Simulation summary

## hydroxylated cubic bixbyite Y2O3(111) (3.1 bridging OH/nm²), surface Y atom (bonded to 5 O, and to N of the adsorbate; 1.1 Å below the adsorbate-free surface's top heavy atom) beside the adsorbed product of the step OH* + aniline → NHPh* + H2O, coverage = 0.52/nm2
r2SCAN+rVV10 results
remark: the product may have lower forms
shortest bond length Y-O: 2.18 Å
longest bond length Y-O: 2.46 Å
bond length Y-N (to the adsorbate): 2.46 Å